Formula; Case; Method; Remark; Cl 2p3/2 binding energy minus that of Cl bonded to Mo in gaseous MoOCl4 [eV]
bare monoclinic HfO2(-111); "Cl atom (bonded to Mo; 2.4 Å above the adsorbate-free surface's top heavy atom) of intact adsorbed MoOCl4, coverage 0.76 per nm²"; HSE06 ΔSCF on r²SCAN+rVV10 geometries; not checked against measurements; -1.47